First-principles data

Calculations on (0001)-oriented wurtzite Al0.67Sc0.33N between short-circuited titanium-terminated TiN(111) electrodes (8 cation planes thick, ordered alloy with zigzag chains of the rarer cation, rock-salt TiN strained to fit the film, single domain, with Si in place of all the outermost cations at its top interface, polarized away from the top interface) with r2SCAN+rVV10 (remark: not checked against measurements; the electrode is strained by up to 5.6%; an interface reacted; carriers spilled into the film in r2SCAN+rVV10, so barriers and fields reflect a pinned band edge, not the interface) yield a top-interface n-type SBH change from its stoichiometric value of -1.18 eV. With PBEsol on r2SCAN+rVV10 geometries, we obtain for a shorted FeCAP made of (001)-oriented Pca21 Hf0.5Zr0.5O2 and (100)-oriented, oxygen-terminated IrO2 electrodes (8 cation planes thick, ordered alloy, rutile IrO2 strained to fit the film, abrupt single-domain model, polarization counted from cubic fluorite, with 1/2 N added for each outermost cation at its top interface, polarized away from the top interface) (remark: not checked against measurements; an electrode reconstructed; the reference film became distorted at an interface) a top-interface n-type SBH change from its stoichiometric value of -0.57 eV.